{"compound": "NiMo₄Ta₅(110) surface", "space_group": "No. 123", "system": "9.0 Å film", "method": "EAM (force field)", "surface energy [J/m2]": 2.15}
{"compound": "MgHg2Zn2Se5", "space_group": "I-4m2", "method": "HSE06", "volume [Å³/atom]": 26.2}
{"compound": "CrWNb₂C₂", "space_group": "No. 99", "system": "neutral niobium-on-tungsten antisite defect, 24-atom cell", "method": "r²SCAN", "density of states within about 0.4 eV of the Fermi level [states/eV per atom]": 0.469}
{"compound": "SnIn₂SrO₆(112̄0) surface", "space_group": "No. 148", "system": "5.5 Å film", "method": "r²SCAN", "ionization energy [eV]": 6.45}
{"compound": "In₂CuCo", "space_group": "No. 123", "system": "gold at the copper position, 1 in 8", "method": "MACE-MPA-0 (machine-learned potential)", "substitution energy [eV]": -0.13}
{"compound": "TiRuP", "space_group": "P-62m", "system": "(10-10) surface, 10.7 Å film", "method": "MACE-MPA-0 (machine-learned potential)", "surface energy [J/m2]": 2.08}
{"compound": "ordered Sr₀.₅Ca₀.₅O₂", "space_group": "No. 12", "method": "GGA-PBEsol", "transverse speed of sound in a polycrystal [km/s]": 2.958, "elastic Debye temperature [K]": 413.4}
{"compound": "Sc3Ir2Zn", "space_group": "P4/mmm", "system": "(110) surface, 4.5 Å film", "method": "r²SCAN", "surface energy [J/m2]": 1.53}